orthorhombic SrCaPtAu (Amm2, No. 38) by r2SCAN -> resistivity–mean free path product along the worst axis 31.3 ×10⁻¹⁶ Ω m²
orthorhombic Pt$_5$Cu$_6$Zn (Immm, No. 71) by r2SCAN -> occupation n_5d per Pt atom 9.2, normalized first moment of the occupied Pt 5d projected density of states about E$_F$ -3.11 eV, occupation n_3d per Cu atom 9.7, normalized first moment of the occupied Cu 3d projected density of states about E$_F$ -2.47 eV, occupation n_3d per Zn atom 10, normalized first moment of the occupied Zn 3d projected density of states about E$_F$ -7.32 eV